According to CCSD(T)//ωB97X-D3(BJ), gaseous CoH(chd) (name: (1,3-cyclohexadiene)hydridocobalt) (remark: not checked against measurements; a ground state's spin is unsure) has a vertical photodetachment energy of the anion of 1.18 eV. At the r2SCAN-D4//ωB97X-D3(BJ) level, gaseous SiF3(hmds) (name: (bis(trimethylsilyl)amino)trifluorosilane) (remark: not checked against measurements; the ion is at best metastable) shows a vertical photodetachment energy of the anion of 2.24 eV. According to CCSD(T)//ωB97X-D3(BJ), gaseous VCl3(NMe2) (name: trichloro(dimethylamido)vanadium) (remark: not checked against measurements) has a vertical photodetachment energy of the anion of 3.42 eV. According to ωB97M-V//ωB97X-D3(BJ), gaseous Cu(dmae)2 (name: bis(2-dimethylaminoethoxo)copper) (remark: not checked against measurements; the double hybrid and the other functionals disagree) has a vertical electron detachment energy of the rearranged anion of 2.78 eV.